Simulation summary

Task: estimate the HSE06 result for CuNb₁₃O₃₃ (space group C2/m, #12) (+4.5% biaxial strain in the (100) plane, other dimensions held).
Answer: calculated smallest direct gap 2.381 eV, strain-induced change in total energy 58.84 meV per atom and direction-averaged in-plane stress σip (positive for tension) 12.57 GPa

Task: estimate the rev-vdW-DF2 result for PoBiBr (space group P3m1, #156) (+2% uniaxial strain along [11-20]).
Answer: atomic volume 36 Å³ per atom